DFT results

| crystal | space group | case | functional | result |
|---|---|---|---|---|
| TiTaC2 | P4/mmm | -1% uniaxial deformation along [100] | PBEsol | lowest q = 0 optical phonon frequency ν_opt (minus sign if imaginary) 241.2 1/cm |
| Hg5ZnSSe5 | Pm | at the lattice parameters of Cd5ZnSSe5 | PBEsol | calculated bandgap 0.0 eV |
| Nb3ReS4Se4 | P3m1 | under an applied pressure of 4 GPa | PBEsol | mean density of states in a window of roughly ±0.4 eV centred on EF 0.685 states/eV per atom |
| LiCa2Mg | Fm-3m | -0.5% biaxial strain in the (001) plane | PBE | mean density of states in a window of roughly ±0.2 eV centred on EF 1.098 states/eV per atom; mean carrier speed at the Fermi energy 4.370 10⁵ m/s; energy difference ΔE with respect to the unstrained lattice 0.125 meV/atom; mean in-plane normal stress in the tension-positive convention -0.095 GPa |